Compound  Symmetry  Case  Method  Remark  Result  experiment
Ba3Au4In4  No. 217  -  r²SCAN  -  field gradient Vzz (Au) -8.98 ×10²¹ V/m²; field gradient's asymmetry (Au) 0.00  -
V2Mn  No. 63  -  r²SCAN + spin-orbit coupling  -  orbital moments (spins along b, Mn) 0.011 μB; orbital moments (spins along a, Mn) 0.012 μB  -
P63/mmc CuS(0001) on I41/a CaWO4(112)  -  -  r²SCAN+rVV10  this method failed a lab check: work of separation  work of separation 0.40 J/m²  -
Rb6InS4  No. 186  -  r²SCAN+rVV10  -  formation energy -1.19 eV per atom  -
Fm-3m PbTe(110) on C2/m Y2Si2O7(010)  -  -  r²SCAN+rVV10 with HSE06 band edges  this method missed its lab check  conduction offset (film less substrate) -3.29 eV  -
Cu4SiP8  No. 88  point defect Se_P, crystallographic site 16f, atomic coordinates (0.09, 0.14, 0.37)  DD-RSH-CAM  -  transition level above valence band (+1/0) 1.29 eV; transition level below conduction band (+1/0) 0.49 eV; transition level above valence band (0/-1) 1.36 eV; transition level below conduction band (0/-1) 0.42 eV  -
MgHgSn2As4  No. 82  point defect V_As  HSE06  -  transition level above valence band (+1/0) 0.31 eV; transition level below conduction band (+1/0) 0.15 eV  -
La2Y2Ge2N  No. 139  -  r²SCAN  -  volume 24.9 Å³ per atom  -
Cu2SnTe3  No. 44  point defect V_Sn^0, Sn-rich conditions  r²SCAN+rVV10  ends as Cu on Sn's site, 4.4 Å from a vacancy of Cu  formation energy 0.93 eV  -
Cr3PdN  No. 115  point defect V_Pd^0, Pd-rich conditions  r²SCAN  -  formation energy 2.31 eV  -
MgAu2F8  No. 82  -  r²SCAN  -  field gradient Vzz (Au) -16.6 ×10²¹ V/m²; field gradient's asymmetry (Au) 0.11; quadrupole coupling size (Au) 220 MHz; highest NQR line (Au) 110 MHz  -
PuSb  No. 123  -  r²SCAN+rVV10  -  site moments (Pu) 5.35 μB; site moments (Sb) -0.13 μB  PuSb (NaCl type, Fm-3m): ordered moment = 0.75 μB (for Pu, ferromagnetic phase)
Hf3Co2Ir  No. 65  -  r²SCAN  -  field gradient Vzz (Ir) 17.0 ×10²¹ V/m²; field gradient's asymmetry (Ir) 0.20  -
BaLa2Ti3O10  No. 63  p-type carriers  HSE06 + spin-orbit coupling  -  Seebeck coefficient at 600 K (doping 1e+18 per cm³) 783 μV/K; Seebeck coefficient at 600 K (doping 1e+19 per cm³) 585 μV/K; Seebeck coefficient at 600 K (doping 1e+20 per cm³) 387 μV/K; Seebeck coefficient at 600 K (doping 1e+21 per cm³) 197 μV/K  -
Mg3Pd2Pt2  No. 12  -  r²SCAN  -  field gradient Vzz (Pt) 4.90 ×10²¹ V/m²; field gradient's asymmetry (Pt) 0.05  -
La2Zr2O7  No. 36  -  GW (G0W0 from r²SCAN)  -  calculated least direct gap 5.78 eV; calculated band gap with spin-orbit coupling 5.77 eV; calculated least direct gap with spin-orbit coupling 5.77 eV  -